- Hf3Si3P8 in C2, neutral P antisite on the Si site (4-fold site), 28 atoms/cell: r2SCAN average nearest-neighbor outward relaxation at the defect site -0.071 angstrom, maximum host-atom displacement 0.105 angstrom
- chalcopyrite CdGeP2 in I-42d, (110) surface, 4.0 Å film: r2SCAN average distance from each atom to its closest neighbor 2.303 angstrom, film thickness t from the outermost nuclear positions 3.084 angstrom, minimum interatomic distance 2.225 angstrom
- InAlO3 in R32, neutral Al vacancy, 40 atoms/cell: PBEsol net spin magnetization integrated over the cell 3 μ_B, highest spin magnetic moment among all atomic sites 0.268 μ_B
- Ga3AsSb2 (010) in Imm2, film thickness 12.9 Å: LDA ionization energy 4.8 eV
- SrCaC2As4 in Pmmm, La substituting for Sr, 1 in 4: LDA density of states within about 0.4 eV of the Fermi energy 0.277 states/eV per atom
- Ca2NI (11-20) in R-3m, film thickness 7.5 Å: PBE ionization energy 3.4 eV
- Sr2CoMnO5 in P4/mmm: LDA+U magnetic moment 0.7 Bohr magnetons per atom
- 2H-SnS2 in P-3m1, Sb substituting for Sn, 1 in 9: PBEsol+D3(BJ) computed HOMO-LUMO gap 0.000 eV
- Ti2RuCu in P4/mmm, (110) surface, 4.3 Å film: rev-vdW-DF2 electron work function 4.4 eV
- 3R-MoSSe in R3m: SCAN (remark: doubtful: it includes the strain energy of another functional's geometry) ΔEf -0.8 eV/atom
- NbCrN in P4/nmm, (100) surface, 7.5 Å film: PBEsol (remark: doubtful) spin polarisation of the electronic states near the Fermi level 15.65 %, highest spin magnetic moment among all atomic sites 1.622 μ_B
- C14 TaCr2 (10-10), film thickness 4.2 Å: PBEsol (remark: doubtful) γ_surf 3.6 J m-2
- PbSnS2 in Amm2, (010) surface, 8.1 Å film: HSE06@PBE computed VBM–CBM gap 1.7 eV [experimental value: bulk PbSnS2 (Pnma): optical gap = 1.05 eV]
- CdMgZn2S2Se2 in P2: PBEsol ΔEf -0.8 eV/atom
- dipotassium hexafluorotitanate in P-3m1, Ba-on-K substitution, substitution level 1/6: RPBE net spin magnetization integrated over the cell 1 μ_B, highest spin magnetic moment among all atomic sites 0.311 μ_B
- Y2AlGaO6 in R-3: SevenNet-0 (machine-learned potential) ΔEf -3.0 eV/atom